{"compound": "(100)-oriented BaZn2AsSb surface", "space_group": "P4/nmm, #129", "system": "t_film = 9.7 Å", "method": "HSE06", "remark": "doubtful", "electronic DOS in a window of about ±0.2 eV centered on the Fermi energy [states/eV per atom]": 0.226}
{"compound": "Ti10AuSb5", "space_group": "C2, #5", "system": "V_Sb⁰ (next to 10 Ti), 32 atoms/cell", "method": "r2SCAN+SOC", "electronic DOS in a window of about ±0.4 eV centered on the Fermi energy [states/eV per atom]": 0.938}
{"compound": "Hf3RhCu2", "system": "(110) film, about 9 Å thick ({110} on the underlying cubic axes), with Ag for the outermost Cu", "method": "HSE06", "calculated E_gap [eV]": 0.0}
{"compound": "K2ZnGe2O6", "space_group": "C2221, #20", "system": "Al_Zn, 1-in-4 replacement", "method": "r2SCAN+SOC", "remark": "doubtful: it includes the strain energy of another functional's geometry", "energy of substitution [eV]": -2.0}
{"compound": "L10 NbIr", "system": "Ba_Nb, 1-in-16 replacement", "method": "PBEsol", "energy of substitution [eV]": 4.4}
{"compound": "Ag5Al3", "space_group": "I4mm, #107", "system": "Li_Ag (site 2 of 4), 20% Li doping", "method": "PBEsol", "electronic DOS in a window of about ±0.4 eV centered on the Fermi energy [states/eV per atom]": 0.257}
{"compound": "(11-20)-oriented Nb2WCN2 surface", "space_group": "P-6m2, #187", "system": "t_film = 8.8 Å", "method": "r2SCAN+SOC", "remark": "doubtful: it includes the strain energy of another functional's geometry", "surface formation energy [J/m2]": 2.9}
{"compound": "(11-20)-oriented MgYPt2Si2 surface", "space_group": "P-3m1, #164", "system": "t_film = 6.3 Å", "method": "r2SCAN+SOC", "surface formation energy [J/m2]": 1.6}
{"compound": "Zn6S5Se", "space_group": "C2", "system": "(100) surface, 11.5 Å film", "method": "r²SCAN", "surface formation energy [J/m2]": 0.5}
{"compound": "Hg3Zn5S6Se2", "space_group": "P3m1, #156", "system": "V_Hg⁰ (site 1 of 3), 48 atoms/cell", "method": "LDA", "cell spin magnetic moment [μ_B]": 0.001, "maximum local spin moment [μ_B]": 0.000}
{"compound": "Mg2YAu", "space_group": "F-43m, #216", "system": "Mg_Y⁰, pure-element reservoirs, 32-atom supercell", "method": "MS1", "remark": "doubtful: it includes the strain energy of another functional's geometry", "ΔE_f [eV]": 1.0}
{"compound": "Mg6CoSn2", "space_group": "P-62m", "system": "neutral Sn interstitial, 27-atom cell", "method": "HSE06", "electronic DOS in a window of about ±0.4 eV centered on the Fermi energy [states/eV per atom]": 0.251, "spin polarization near the Fermi level [%]": 4.75, "cell spin magnetic moment [μ_B]": 2.345, "maximum local spin moment [μ_B]": 1.397}
{"compound": "IrPt", "space_group": "P4/nmm, #129", "method": "r²SCAN", "cell length a [Å]": 2.743, "cell parameter along the c axis [Å]": 7.852}
{"compound": "(11-20)-oriented RbLiSnF6 surface", "space_group": "P312, #149", "system": "t_film = 8.1 Å", "method": "HSE12", "ionization potential [eV]": 8.6}
{"compound": "InAlPSb", "space_group": "P2221", "system": "Si substituting for Sb, 1 in 8", "method": "r²SCAN", "cell length a [Å]": 5.992, "b-axis length [Å]": 6.031, "cell parameter along the c axis [Å]": 5.941, "average nearest-neighbor distance at the 4-coordinate dopant site [Å]": 2.500, "atomic volume change ΔΩ/Ω_0 [%]": -1.567}
{"compound": "VP2O7", "space_group": "P21, #4", "system": "Cr_V, 1-in-4 replacement", "method": "AM05", "cell spin magnetic moment [μ_B]": 5, "maximum local spin moment [μ_B]": 2.599}
{"compound": "PtPd4Ni4", "space_group": "I4/mmm", "system": "neutral O interstitial, 27-atom cell, from the pure elements", "method": "HSE06", "remark": "doubtful: it includes the strain energy of another functional's geometry", "ΔE_f [eV]": -1.5}
{"compound": "WRh3", "space_group": "P63/mmc", "system": "Zr substituting for W, 1 in 6", "method": "PBEsol", "energy of substitution [eV]": -1.7}
{"compound": "GdLa2O3", "space_group": "P-3m1, #164", "method": "PBEsol+SOC", "calculated E_gap [eV]": 0.0}
{"compound": "GeSi2", "space_group": "P63/mmc, #194", "system": "V_Si⁰ (next to 4 Si), 36 atoms/cell", "method": "LDA", "cell spin magnetic moment [μ_B]": 0.000, "maximum local spin moment [μ_B]": 0.000}
{"compound": "K3VO8", "space_group": "I-42m, #121", "system": "W_V, 1-in-4 replacement", "method": "rev-vdW-DF2", "cell spin magnetic moment [μ_B]": 1, "maximum local spin moment [μ_B]": 0.408}
{"compound": "Pd2Si", "space_group": "P31m", "system": "Co substituting for Pd (4-fold site), 1 in 18", "method": "r²SCAN", "electronic DOS in a window of about ±0.4 eV centered on the Fermi energy [states/eV per atom]": 0.284}
{"compound": "NiRhF6", "space_group": "R-3, #148", "system": "V_F⁰, 32 atoms/cell", "method": "r²SCAN", "cell spin magnetic moment [μ_B]": 11, "maximum local spin moment [μ_B]": 1.816}
{"compound": "Fe6Co2PdNi3", "space_group": "P2/m, #10", "system": "Ru_Co, 1-in-4 replacement", "method": "WC", "electronic DOS in a window of about ±0.4 eV centered on the Fermi energy [states/eV per atom]": 1.014, "spin polarization near the Fermi level [%]": -25.76, "cell spin magnetic moment [μ_B]": 39.56, "maximum local spin moment [μ_B]": 2.616}